First-principles data

interstitial O in a TiN(111)/m-HfO2(001)/TiN(111) stack, interface #2, 1.3 Å from the electrode's outermost atomic layer, 6.3×10¹³/cm² / PBEsol (remark: one site in one model) / defect-induced gain in Bader electrons of the electrode -0.70 / Bader charge on O -1.37 e